DFT results

We ran RPA@PBEsol//r2SCAN+rVV10 on the reaction Cl(surface) + HF(g) → F(surface) + HCl(g) on Si(100)-(2×1):Cl (one Cl on each dimer atom) with 3.4 Cl per nm² replaced by F (1.18 nm² supercell) (remark: r2SCAN+rVV10 missed its lab check on metals) and found that its average ΔE of reaction over the coverage range from zero to the present coverage is -0.15 eV.